Calculated properties

Crystal, Space group, Method, E_form [eV atom⁻¹]
SrPt₂Cd₃, "P6/mmm, no. 191", PBEsol, -0.44